Relaxed structures from a DFT study of an adatom of Sn on free-standing monolayer InSe

They can include metastable forms and reference structures, such as a clean host or a free molecule. Learned potentials proposed many of the starting structures, and made any amorphous part.

A slab (In72Se72Sn, charge -2, net moment 2 μB), relaxed in r2SCAN+rVV10:
145
Lattice="24.0428 0 0 -12.0214 20.8217 0 0 0 21" pbc="T T F"
Se 7.933 16.145 6.681
Se 12.109 16.14 6.721
Se -1.994 5.79 6.843
Se 18.055 5.763 6.843
Se 12.02 9.226 6.829
Se 16.051 9.225 6.823
Se 10.017 12.707 6.823
Se 14.068 12.675 6.809
Se 3.974 2.283 6.924
Se 7.984 2.293 6.904
Se 12.001 2.295 6.887
Se 16.008 2.281 6.859
Se 5.988 5.75 6.91
Se 1.999 5.761 6.897
Se 9.999 5.756 6.869
Se 14.021 5.757 6.852
Se -3.986 9.24 6.866
Se 0.016 9.244 6.889
Se 4.01 9.232 6.889
Se 8.002 9.226 6.853
Se -5.979 12.708 6.852
Se -1.982 12.724 6.875
Se 2.015 12.724 6.873
Se 6.006 12.698 6.86
Se -7.998 16.182 6.876
Se -3.994 16.194 6.886
Se 0.016 16.201 6.895
Se 4.014 16.21 6.886
Se -6.047 19.659 6.926
Se -2.016 19.66 6.905
Se 2.02 19.666 6.907
Se 20.03 2.21 6.982
Se -0.02 2.256 7.007
Se -10.085 19.645 6.951
Se 9.988 19.584 6.962
Se 6.091 19.708 7.036
In 14.021 3.448 8.144
In 18.009 3.448 8.13
In -3.994 6.921 8.14
In 12.015 6.922 8.121
In 16.04 6.915 8.106
In -1.992 10.408 8.147
In 6.019 10.402 8.148
In 10.018 10.4 8.101
In 14.039 10.376 8.093
In 18.039 10.391 8.12
In -3.993 13.874 8.147
In 4.025 13.887 8.141
In 8.019 13.919 8.082
In 12.055 13.873 8.05
In 16.041 13.855 8.115
In 10.003 17.121 8.068
In 6.072 17.318 8.142
In 16.041 0.001 8.204
In 5.977 3.435 8.192
In 1.985 3.458 8.209
In 9.997 3.45 8.162
In 22.002 3.491 8.154
In -0.004 6.924 8.16
In 3.99 6.926 8.177
In 8.004 6.925 8.15
In 2.018 10.414 8.156
In 0.019 13.881 8.157
In -6.012 17.33 8.17
In -1.994 17.343 8.172
In 13.999 17.301 8.158
In 2.023 17.352 8.179
In -8.082 20.787 8.204
In -4.031 20.803 8.185
In 0.001 20.808 8.173
In 11.947 20.75 8.353
In 8.134 20.756 8.408
In 12.062 13.839 10.837
In 10.255 17.462 10.83
In 9.995 3.454 10.949
In 14.011 3.462 10.933
In 17.975 3.495 10.905
In 21.976 3.542 10.922
In -3.997 6.931 10.935
In 8.005 6.934 10.939
In 12.009 6.932 10.909
In 16.023 6.939 10.892
In -1.988 10.416 10.934
In 2.031 10.434 10.943
In 10.016 10.407 10.887
In 14.037 10.375 10.878
In 18.042 10.388 10.908
In 6.048 10.454 10.934
In 16.054 13.829 10.904
In -3.987 13.874 10.936
In 0.033 13.888 10.946
In 4.053 13.909 10.928
In 8.093 14.015 10.877
In 6.12 17.382 10.935
In 16.04 0.021 10.986
In 5.979 3.436 10.982
In 2.039 3.52 10.998
In 0.001 6.949 10.954
In 4.01 6.961 10.968
In 14.064 17.244 10.963
In -5.999 17.329 10.955
In -1.98 17.343 10.96
In 2.053 17.361 10.966
In 11.619 19.99 11.047
In -8.141 20.781 10.991
In -4.047 20.8 10.973
In -0.006 20.811 10.963
In 20.184 0.053 11.263
Se -0.037 2.16 11.895
Se 10.038 12.727 12.125
Se 8.002 2.298 12.245
Se 12.007 2.314 12.221
Se 16.003 2.343 12.244
Se 6.006 5.774 12.227
Se 10.014 5.779 12.207
Se 14.018 5.79 12.182
Se 18.01 5.813 12.189
Se 12.021 9.25 12.166
Se 16.031 9.24 12.178
Se -3.996 9.252 12.197
Se 0.022 9.275 12.212
Se 4.043 9.29 12.219
Se 8.031 9.254 12.2
Se -5.984 12.69 12.194
Se -1.978 12.727 12.213
Se 2.048 12.747 12.216
Se 14.047 12.665 12.156
Se 6.094 12.79 12.167
Se -7.956 16.108 12.224
Se 12.079 16.05 12.204
Se -3.982 16.18 12.227
Se 0.037 16.196 12.229
Se 4.087 16.218 12.204
Se 8.193 16.324 12.161
Se -6.064 19.646 12.225
Se -2.019 19.656 12.234
Se 2.001 19.67 12.247
Se 3.982 2.282 12.281
Se 19.967 2.499 12.283
Se -1.993 5.82 12.258
Se 2.005 5.828 12.272
Se -10.073 19.536 12.273
Se 6.005 19.673 12.259
Se 9.978 20.303 13.162
Sn 22.803 1.742 14.319

A slab (In72Se72Sn, charge +2), relaxed in HSE06:
145
Lattice="24.2335 0 0 -12.1167 20.9868 0 0 0 21" pbc="T T F"
Se -0.012 2.448 7.008
Se -10.014 19.773 6.994
Se 9.991 19.774 7.008
Se 4.057 2.357 7.13
Se 20.159 2.353 7.141
Se 12.104 16.296 7.129
Se 8.085 2.339 7.174
Se 12.112 2.334 7.19
Se 16.138 2.337 7.189
Se 6.057 5.848 7.178
Se 10.094 5.836 7.186
Se 14.129 5.834 7.191
Se 18.162 5.842 7.19
Se -2.037 5.862 7.176
Se 2.019 5.863 7.171
Se -4.047 9.335 7.195
Se -0.008 9.342 7.187
Se 4.032 9.339 7.19
Se 8.068 9.333 7.187
Se 12.109 9.327 7.185
Se 16.151 9.33 7.19
Se -6.059 12.822 7.186
Se -2.024 12.828 7.191
Se 2.011 12.83 7.192
Se 6.045 12.826 7.19
Se 10.081 12.817 7.177
Se 14.134 12.815 7.173
Se -8.066 16.305 7.162
Se -4.033 16.32 7.174
Se -0.005 16.325 7.191
Se 4.022 16.323 7.186
Se 8.048 16.307 7.17
Se -6.036 19.82 7.162
Se -2.017 19.823 7.186
Se 2.009 19.824 7.194
Se 6.022 19.821 7.175
In 24.225 0.005 7.908
In 4.049 0.013 8.324
In 20.165 0.014 8.345
In 2.025 3.517 8.337
In 22.187 3.517 8.346
In 10.084 17.475 8.336
In 14.131 17.474 8.323
In 8.097 0.014 8.432
In 12.11 0.008 8.45
In 16.125 0.012 8.447
In 6.085 3.522 8.415
In 10.103 3.511 8.441
In 14.118 3.51 8.449
In 18.138 3.519 8.432
In -0.008 7.022 8.428
In 4.05 7.018 8.439
In 8.084 7.006 8.441
In 12.111 6.999 8.446
In 16.136 7.005 8.449
In 20.169 7.016 8.448
In -2.028 10.504 8.449
In 2.013 10.504 8.448
In 6.054 10.496 8.448
In 10.091 10.483 8.441
In 14.128 10.482 8.44
In 18.165 10.495 8.45
In -4.04 13.991 8.441
In -0.007 13.995 8.449
In 4.026 13.991 8.447
In 8.064 13.971 8.438
In 12.109 13.956 8.414
In 16.153 13.968 8.431
In -6.044 17.481 8.413
In -2.02 17.49 8.442
In 2.006 17.491 8.448
In 6.031 17.483 8.427
In 0 0 10.67
In 4.136 0.092 11.133
In 2.143 3.554 11.148
In 10.11 17.354 11.148
In 14.106 17.359 11.133
In 8.095 0.016 11.234
In 16.125 0.013 11.249
In 20.077 0.093 11.156
In 6.119 3.541 11.219
In 10.107 3.512 11.243
In 18.104 3.539 11.237
In 22.075 3.553 11.156
In -0.008 7.009 11.224
In 4.052 7.016 11.241
In 8.087 7.01 11.243
In 12.11 7 11.248
In 20.168 7.016 11.25
In -2.027 10.501 11.25
In 2.011 10.501 11.249
In 10.089 10.478 11.243
In 14.129 10.478 11.243
In 12.11 13.918 11.219
In -4.043 13.996 11.243
In -0.008 13.996 11.249
In 4.028 13.994 11.248
In 8.066 13.97 11.241
In 16.151 13.969 11.233
In -6.057 17.488 11.208
In -2.026 17.491 11.243
In 2.009 17.491 11.249
In 6.043 17.489 11.223
In 12.108 0.008 11.252
In 14.113 3.511 11.251
In 16.133 7.009 11.251
In 6.054 10.496 11.25
In 18.164 10.497 11.252
Se -0.005 2.196 12.251
Se -10.222 19.893 12.253
Se 10.213 19.893 12.251
Se 4.06 2.349 12.469
Se 8.079 2.339 12.499
Se 12.107 2.336 12.511
Se 16.139 2.338 12.511
Se 20.163 2.35 12.49
Se -2.02 5.803 12.481
Se 2.007 5.803 12.476
Se 6.058 5.839 12.5
Se 10.091 5.835 12.505
Se 14.126 5.835 12.51
Se 18.162 5.841 12.511
Se -4.044 9.331 12.511
Se -0.007 9.315 12.501
Se 4.029 9.328 12.507
Se 8.071 9.332 12.508
Se 12.109 9.331 12.505
Se 16.148 9.334 12.511
Se -6.068 12.837 12.503
Se -2.03 12.831 12.505
Se 2.013 12.829 12.507
Se 6.053 12.834 12.507
Se 10.089 12.821 12.5
Se 14.131 12.82 12.498
Se -8.111 16.349 12.458
Se -4.063 16.337 12.493
Se -0.01 16.329 12.505
Se 4.046 16.335 12.5
Se 8.095 16.347 12.475
Se 12.113 16.296 12.468
Se -6.098 19.836 12.458
Se -2.034 19.824 12.503
Se 2.014 19.824 12.51
Se 6.081 19.835 12.481
Sn 24.225 0.005 14.006

A slab (In72Se72Sn, charge +1, net moment 1 μB), relaxed in HSE06:
145
Lattice="24.2335 0 0 -12.1167 20.9868 0 0 0 21" pbc="T T F"
Se 12.164 16.291 6.844
Se 8.067 2.335 6.943
Se 12.102 2.336 6.935
Se 16.14 2.346 6.926
Se 20.183 2.355 6.917
Se -2.021 5.83 6.945
Se 10.086 5.832 6.944
Se 14.126 5.835 6.935
Se 18.169 5.836 6.936
Se -4.038 9.324 6.939
Se -0.001 9.323 6.948
Se 12.108 9.327 6.937
Se 16.155 9.324 6.933
Se -6.052 12.817 6.929
Se -2.019 12.82 6.939
Se 2.014 12.82 6.945
Se 10.088 12.818 6.934
Se 14.146 12.811 6.919
Se -8.064 16.315 6.919
Se -4.04 16.319 6.933
Se -0.012 16.319 6.936
Se 4.01 16.315 6.917
Se 8.036 16.309 6.882
Se -10.099 19.825 6.933
Se -6.066 19.822 6.937
Se -2.034 19.82 6.935
Se 1.995 19.821 6.926
Se 6.022 19.838 6.879
Se 10.086 19.857 6.881
Se -0.002 2.334 6.957
Se 4.032 2.335 6.95
Se 2.015 5.827 6.956
Se 6.05 5.831 6.953
Se 4.035 9.326 6.956
Se 8.068 9.325 6.95
Se 6.052 12.82 6.957
In 10.118 17.472 7.982
In 20.155 0.014 8.119
In 6.022 17.51 8.119
In 4.044 0.004 8.195
In 8.071 0.003 8.194
In 12.096 0.006 8.187
In 16.123 0.014 8.165
In 2.024 3.503 8.211
In 6.055 3.5 8.205
In 10.086 3.5 8.197
In 14.116 3.506 8.188
In 18.156 3.509 8.183
In 22.202 3.505 8.191
In -0.004 6.996 8.205
In 4.034 6.994 8.211
In 8.071 6.991 8.205
In 12.107 6.994 8.194
In 16.146 6.996 8.191
In 20.188 6.997 8.195
In -2.023 10.491 8.197
In 2.013 10.49 8.206
In 6.052 10.481 8.211
In 10.093 10.48 8.195
In 14.136 10.483 8.186
In 18.175 10.488 8.189
In -8.069 13.982 8.175
In -4.038 13.988 8.189
In -0.008 13.989 8.195
In 4.023 13.991 8.191
In 8.076 13.995 8.163
In 12.129 13.978 8.151
In -10.084 17.478 8.151
In -6.053 17.488 8.186
In -2.029 17.49 8.191
In 1.996 17.493 8.183
In 12.109 20.98 8.163
In 10.2 17.425 10.758
In 20.08 0.044 10.915
In 5.959 17.561 10.916
In 0.1 0.027 10.975
In 4.062 0.004 10.996
In 8.075 0.003 10.994
In 12.093 0.008 10.987
In 16.104 0.026 10.968
In 2.027 3.504 11.012
In 6.057 3.499 11.006
In 10.086 3.5 10.997
In 14.114 3.508 10.988
In 18.151 3.512 10.985
In 22.202 3.496 10.989
In -0.006 6.994 11.005
In 4.035 6.994 11.011
In 8.072 6.989 11.006
In 12.11 6.99 10.994
In 16.146 6.996 10.991
In 20.189 6.994 10.995
In -2.023 10.491 10.997
In 2.014 10.493 11.005
In 6.053 10.477 11.012
In 10.102 10.465 10.996
In 14.139 10.482 10.985
In 18.176 10.487 10.989
In 8.101 13.885 10.975
In -8.066 13.98 10.975
In -4.037 13.987 10.989
In -0.005 13.99 10.995
In 4.031 13.996 10.989
In 12.141 13.97 10.953
In -10.071 17.472 10.953
In -6.051 17.486 10.985
In -2.028 17.491 10.991
In 1.992 17.497 10.985
Se 8.096 16.405 12.094
Se 10.032 19.758 12.094
Se 12.107 2.334 12.249
Se 16.138 2.338 12.239
Se 20.176 2.317 12.234
Se 18.167 5.828 12.249
Se -4.042 9.323 12.25
Se 16.154 9.326 12.247
Se -6.059 12.821 12.242
Se -2.021 12.824 12.25
Se 10.128 12.82 12.248
Se 14.139 12.825 12.231
Se -8.08 16.315 12.231
Se -4.043 16.319 12.246
Se -0.007 16.324 12.249
Se 4.039 16.34 12.234
Se 12.103 16.327 12.193
Se -10.082 19.791 12.247
Se -2.028 19.82 12.25
Se 2.002 19.826 12.239
Se 6.021 19.838 12.237
Se -0.013 2.316 12.255
Se 4.036 2.324 12.263
Se 8.072 2.329 12.256
Se -2.028 5.816 12.252
Se 2.011 5.827 12.267
Se 6.053 5.828 12.265
Se 10.093 5.829 12.256
Se 14.129 5.832 12.25
Se -0.005 9.326 12.258
Se 4.033 9.329 12.267
Se 8.079 9.327 12.263
Se 12.121 9.324 12.252
Se 2.024 12.833 12.252
Se 6.062 12.838 12.256
Se -6.057 19.812 12.252
Sn 9.052 18.088 14.156

A slab (In72Se72Sn, charge +1, net moment 1 μB), relaxed in HSE06:
145
Lattice="24.2335 0 0 -12.1167 20.9868 0 0 0 21" pbc="T T F"
Se 10.042 19.788 6.839
Se 4.064 2.346 6.886
Se 8.089 2.328 6.928
Se 12.118 2.328 6.935
Se 16.151 2.33 6.936
Se 20.186 2.337 6.931
Se 0.002 2.369 6.88
Se 2.018 5.849 6.922
Se 6.061 5.841 6.927
Se 10.099 5.83 6.935
Se 14.135 5.829 6.943
Se 18.17 5.83 6.95
Se -0.012 9.324 6.948
Se 4.031 9.33 6.938
Se 8.075 9.33 6.936
Se 12.116 9.326 6.943
Se 2.004 12.817 6.94
Se 6.046 12.817 6.932
Se 10.094 12.822 6.937
Se -4.047 16.314 6.949
Se -0.014 16.313 6.941
Se 4.019 16.311 6.928
Se 8.056 16.305 6.912
Se 12.117 16.313 6.931
Se -10.064 19.803 6.88
Se -6.042 19.809 6.922
Se -2.021 19.813 6.939
Se 2.007 19.813 6.932
Se 6.032 19.81 6.913
Se -2.03 5.829 6.96
Se -4.048 9.322 6.958
Se 16.152 9.325 6.954
Se -6.068 12.82 6.959
Se -2.033 12.817 6.952
Se 14.134 12.82 6.951
Se -8.083 16.314 6.961
In 12.088 20.97 7.977
In 4.063 0.018 8.126
In 2.047 3.509 8.126
In 10.074 17.472 8.142
In 8.052 20.973 8.142
In 8.088 0.001 8.187
In 6.082 3.511 8.17
In 10.105 3.5 8.188
In 14.131 3.497 8.193
In 18.158 3.499 8.193
In 22.213 3.487 8.163
In 0 6.999 8.195
In 4.046 7.003 8.187
In 8.085 7.001 8.188
In 12.115 6.994 8.196
In 16.146 6.994 8.205
In 20.177 6.997 8.213
In -2.029 10.49 8.209
In 2.012 10.491 8.198
In 6.055 10.491 8.192
In 10.094 10.488 8.193
In 14.13 10.485 8.206
In 18.167 10.488 8.213
In -4.046 13.984 8.209
In -0.01 13.985 8.2
In 4.026 13.982 8.188
In 8.064 13.978 8.182
In 12.11 13.975 8.194
In 16.149 13.975 8.214
In -6.055 17.486 8.196
In -2.025 17.483 8.198
In 2.006 17.482 8.188
In 6.038 17.477 8.169
In 14.127 17.492 8.165
In -0.004 20.984 8.191
In 4.021 20.981 8.181
In 12.007 20.922 10.753
In 4.126 0.066 10.923
In 2.121 3.54 10.923
In 10.062 17.465 10.944
In 8.039 20.968 10.943
In 8.093 0.005 10.989
In 12.112 -0.002 10.992
In 6.097 3.52 10.973
In 10.107 3.502 10.989
In 14.125 3.496 10.993
In 18.139 3.498 10.994
In 22.1 3.523 10.976
In 0 6.991 10.993
In 4.051 7.006 10.989
In 8.087 7.002 10.989
In 12.114 6.993 10.997
In 16.143 6.993 11.006
In 20.173 6.999 11.013
In -2.026 10.488 11.009
In 2.012 10.488 10.998
In 6.055 10.49 10.992
In 10.091 10.484 10.993
In 14.128 10.483 11.006
In 18.166 10.488 11.014
In -4.046 13.987 11.009
In -0.01 13.985 11
In 4.025 13.981 10.988
In 8.062 13.977 10.981
In 12.099 13.96 10.994
In 16.148 13.971 11.014
In 14.102 17.379 10.978
In -6.062 17.49 10.994
In -2.027 17.485 10.998
In 2.004 17.482 10.988
In 6.035 17.475 10.969
In 4.019 20.98 10.981
Se 0.05 2.266 12.096
Se -10.129 19.898 12.1
Se 4.063 2.345 12.243
Se 8.083 2.335 12.243
Se 16.142 2.319 12.248
Se 20.165 2.297 12.245
Se 2.025 5.814 12.239
Se 6.064 5.833 12.243
Se 10.094 5.827 12.249
Se 6.048 12.821 12.245
Se 10.079 12.819 12.248
Se 4.028 16.317 12.238
Se 8.064 16.32 12.224
Se 12.072 16.315 12.246
Se -6.069 19.833 12.24
Se 2.011 19.813 12.245
Se 6.05 19.81 12.224
Se 10.099 19.822 12.183
Se 12.113 2.327 12.25
Se -2.02 5.811 12.257
Se 14.128 5.823 12.256
Se 18.164 5.818 12.263
Se -4.044 9.321 12.27
Se -0.005 9.311 12.257
Se 4.034 9.323 12.251
Se 8.072 9.326 12.251
Se 12.107 9.323 12.256
Se 16.147 9.322 12.265
Se -6.066 12.823 12.27
Se -2.027 12.82 12.262
Se 2.01 12.818 12.252
Se 14.121 12.821 12.263
Se -8.094 16.332 12.258
Se -4.055 16.327 12.257
Se -0.011 16.318 12.252
Se -2.025 19.818 12.251
Sn 1.026 0.598 14.161

A slab (In72Se72Sn, net moment 2 μB), relaxed in HSE06:
145
Lattice="24.2335 0 0 -12.1167 20.9868 0 0 0 21" pbc="T T F"
Se 20.168 2.347 6.84
Se -10.058 19.798 6.82
Se 4.051 2.331 6.878
Se 8.078 2.333 6.886
Se 12.11 2.331 6.882
Se 16.139 2.33 6.873
Se -0.003 2.361 6.854
Se -2.022 5.85 6.875
Se 2.022 5.842 6.897
Se 6.058 5.833 6.895
Se 10.094 5.832 6.888
Se 14.129 5.834 6.881
Se 18.168 5.845 6.874
Se -4.039 9.334 6.886
Se 0.003 9.333 6.893
Se 4.04 9.327 6.901
Se 8.075 9.329 6.896
Se 12.113 9.33 6.888
Se 16.153 9.334 6.882
Se -6.054 12.824 6.885
Se -2.014 12.825 6.888
Se 2.022 12.824 6.897
Se 6.059 12.825 6.901
Se 10.094 12.824 6.895
Se 14.136 12.825 6.886
Se -8.063 16.312 6.874
Se -4.028 16.317 6.881
Se 0.003 16.319 6.888
Se 4.036 16.318 6.893
Se 8.069 16.315 6.897
Se 12.123 16.313 6.878
Se -6.041 19.814 6.874
Se -2.016 19.818 6.885
Se 2.014 19.817 6.886
Se 6.04 19.813 6.875
Se 10.071 19.809 6.854
In -12.097 20.975 7.985
In 8.087 0 8.137
In 12.114 0.002 8.14
In 16.142 0.004 8.135
In 20.172 0.019 8.087
In 2.029 3.5 8.121
In 6.067 3.501 8.141
In 10.097 3.5 8.14
In 14.125 3.503 8.133
In 18.151 3.511 8.116
In 22.186 3.508 8.087
In -0.002 7.005 8.141
In 8.08 6.998 8.147
In 12.113 6.998 8.14
In 16.146 7.003 8.133
In 20.185 7.005 8.135
In -6.061 10.495 8.14
In -2.019 10.497 8.144
In 10.097 10.49 8.147
In 14.134 10.493 8.141
In -8.074 13.984 8.137
In -4.034 13.989 8.14
In 0.002 13.99 8.147
In 12.118 13.982 8.141
In -10.084 17.478 8.111
In -6.046 17.482 8.13
In -2.015 17.486 8.14
In 2.017 17.487 8.144
In 6.05 17.486 8.141
In 10.101 17.48 8.122
In -8.061 20.981 8.111
In 4.046 7 8.156
In 2.021 10.495 8.153
In 6.059 10.493 8.155
In 4.038 13.989 8.153
In 8.077 13.983 8.156
In -12.026 20.935 10.767
In 8.088 0 10.938
In 12.114 0.002 10.941
In 16.135 0.006 10.937
In 20.118 0.058 10.887
In 2.095 3.53 10.943
In 6.085 3.501 10.943
In 10.101 3.5 10.942
In 14.122 3.504 10.934
In 18.136 3.52 10.919
In 22.125 3.535 10.887
In -0.001 6.997 10.94
In 8.083 6.997 10.948
In 12.113 6.998 10.941
In 16.143 7.005 10.934
In 20.179 7.011 10.937
In -6.061 10.495 10.941
In -2.02 10.495 10.945
In 10.098 10.488 10.948
In 14.137 10.489 10.942
In -8.072 13.982 10.938
In -4.034 13.988 10.941
In 0.001 13.991 10.947
In 12.127 13.967 10.943
In 10.107 17.407 10.943
In -10.075 17.472 10.914
In -6.045 17.482 10.93
In -2.014 17.487 10.941
In 2.018 17.488 10.945
In 6.057 17.489 10.94
In -8.053 20.976 10.914
In 4.051 7.01 10.958
In 2.021 10.494 10.953
In 6.058 10.494 10.957
In 4.039 13.99 10.953
In 8.072 13.974 10.958
Se -0.061 2.271 12.099
Se 10.12 19.904 12.099
Se 4.063 2.313 12.195
Se 8.089 2.326 12.201
Se 12.116 2.331 12.197
Se 16.142 2.337 12.187
Se 20.162 2.351 12.191
Se -2.03 5.826 12.187
Se 2.021 5.837 12.21
Se 6.063 5.826 12.204
Se 10.099 5.829 12.2
Se 14.133 5.831 12.192
Se 18.164 5.838 12.187
Se -4.042 9.331 12.199
Se -0.003 9.321 12.201
Se 4.038 9.333 12.216
Se 8.08 9.326 12.206
Se 12.119 9.326 12.2
Se 16.156 9.329 12.197
Se -6.055 12.825 12.196
Se -2.018 12.824 12.2
Se 2.018 12.826 12.206
Se 6.053 12.823 12.216
Se 10.102 12.823 12.204
Se 14.147 12.819 12.201
Se -8.071 16.321 12.185
Se -4.034 16.32 12.194
Se 0.001 16.323 12.2
Se 4.043 16.329 12.201
Se 8.073 16.318 12.21
Se 12.145 16.311 12.195
Se -10.1 19.822 12.164
Se -6.053 19.816 12.185
Se -2.018 19.818 12.196
Se 2.015 19.822 12.199
Se 6.056 19.832 12.187
Sn 23.181 0.608 14.18

A slab (In72Se72Sn), relaxed in HSE06:
145
Lattice="24.2335 0 0 -12.1167 20.9868 0 0 0 21" pbc="T T F"
Se 16.141 2.452 6.903
Se 1.931 19.781 6.888
Se 12.091 2.344 7.01
Se 10.068 5.843 7.037
Se 14.113 5.897 7.004
Se 12.101 9.362 7.035
Se 16.164 9.36 7.045
Se 12.178 16.294 6.965
Se -2.046 19.824 7.05
Se -0.03 2.314 7.137
Se 4.004 2.328 7.111
Se 8.044 2.334 7.057
Se 20.149 2.298 7.134
Se -2.032 5.801 7.122
Se 1.996 5.811 7.119
Se 6.027 5.825 7.087
Se 18.176 5.862 7.056
Se -4.022 9.333 7.083
Se 0.002 9.312 7.114
Se 4.026 9.317 7.111
Se 8.056 9.332 7.079
Se -6.035 12.832 7.064
Se -1.997 12.825 7.091
Se 2.036 12.826 7.113
Se 6.046 12.818 7.104
Se 10.085 12.846 7.066
Se 14.149 12.835 7.054
Se -8.058 16.328 7.067
Se -4.029 16.324 7.065
Se 0.008 16.312 7.07
Se -10.115 19.824 7.092
Se -6.073 19.827 7.079
Se 5.976 19.863 7.062
Se 10.045 19.879 7.13
Se 4.088 16.351 7.185
Se 7.976 16.361 7.169
In 10.144 17.472 8.144
In 15.965 0.116 8.201
In 14.131 3.537 8.217
In 8.075 0.006 8.32
In 6.041 3.491 8.338
In 10.084 3.501 8.281
In 18.116 3.517 8.31
In 8.061 6.988 8.319
In 12.094 7.018 8.276
In 16.142 7.018 8.285
In 20.18 7 8.341
In -6.049 10.5 8.319
In 10.087 10.498 8.307
In 14.134 10.497 8.297
In -8.058 13.991 8.309
In -4.021 13.999 8.328
In 8.065 13.995 8.321
In 12.128 14.001 8.292
In -10.089 17.48 8.304
In -6.038 17.494 8.324
In -2.008 17.499 8.311
In 2.003 17.548 8.297
In -8.087 20.978 8.348
In 0.018 20.982 8.25
In 1.987 3.483 8.38
In 22.156 3.463 8.375
In -0.022 6.978 8.373
In 4.017 6.981 8.361
In -2.016 10.498 8.352
In 2.013 10.491 8.366
In 6.045 10.483 8.355
In 0.011 14.002 8.351
In 4.042 13.997 8.376
In 12.101 20.969 8.376
In 6.009 17.665 8.457
In 7.967 20.962 8.473
In 10.268 17.413 10.898
In 16.332 0.163 10.983
In 14.104 3.557 11.017
In 8.13 0.004 11.118
In 12.24 0.008 11.056
In 6.049 3.484 11.138
In 10.09 3.493 11.079
In 18.09 3.586 11.124
In 8.066 6.974 11.118
In 12.098 7.006 11.073
In 16.129 7.034 11.086
In 20.185 7.004 11.139
In 10.115 10.445 11.106
In -6.043 10.501 11.119
In -2.01 10.505 11.15
In 14.14 10.493 11.095
In 8.132 13.783 11.114
In -8.042 13.985 11.107
In -4.007 14.005 11.128
In 0.032 14.018 11.15
In 12.151 13.973 11.098
In -10.048 17.47 11.112
In -6.013 17.493 11.122
In -1.976 17.51 11.11
In 2.067 17.559 11.1
In -8.041 20.975 11.149
In 19.228 0.07 11.175
In 22.118 3.405 11.17
In 1.982 3.472 11.181
In -0.036 6.962 11.172
In 4.015 6.97 11.16
In 2.009 10.483 11.165
In 6.047 10.457 11.156
In 4.058 13.979 11.167
In -12.033 20.955 11.184
In 6.071 17.593 11.301
Se 9.961 19.774 12.062
Se 8.229 16.243 12.227
Se 12.126 2.345 12.296
Se 16.054 2.448 12.342
Se 10.099 5.822 12.345
Se 14.105 5.87 12.325
Se -1.931 19.85 12.333
Se 2.204 19.905 12.292
Se -0.046 2.288 12.434
Se 4.032 2.316 12.405
Se 8.087 2.335 12.371
Se 20.039 2.319 12.398
Se -2.063 5.778 12.397
Se 1.997 5.808 12.425
Se 6.053 5.817 12.393
Se 18.133 5.905 12.383
Se -4.034 9.342 12.392
Se -0.011 9.31 12.412
Se 4.03 9.306 12.416
Se 8.09 9.306 12.379
Se 12.13 9.319 12.361
Se 16.153 9.355 12.361
Se -6.032 12.834 12.375
Se -1.993 12.846 12.395
Se 2.032 12.821 12.417
Se 6.08 12.795 12.43
Se 10.171 12.763 12.394
Se 14.161 12.824 12.355
Se -8.038 16.314 12.367
Se -3.994 16.339 12.376
Se 4.036 16.318 12.405
Se 12.154 16.303 12.367
Se 0.053 16.37 12.368
Se -10.038 19.772 12.426
Se -6.007 19.819 12.383
Se 6.604 19.343 13.236
Sn 8.887 18.286 14.112
